DFT results

Compound, Space group, Case, Method, Remark, Result
NbO2, Fm-3m, -, r2SCAN meta-GGA, -, density of states within about 0.2 eV of the Fermi level 1.075 states/eV per atom; mean Fermi velocity 2.034 10⁵ m/s
Ta4N5, I4/m, -, DFT (PBE), -, density of states within about 0.2 eV of the Fermi level 0.167 states/eV per atom
HgSnSeTe, Pm, -, rVV10, "doubtful: the k-mesh, or the interpolation on it, may be too coarse", density of states within about 0.2 eV of the Fermi level 0.433 states/eV per atom
B1 HfC, -, uniaxial strain ε = -2% along [001], PBE+SOC, -, density of states within about 0.2 eV of the Fermi level 0.129 states/eV per atom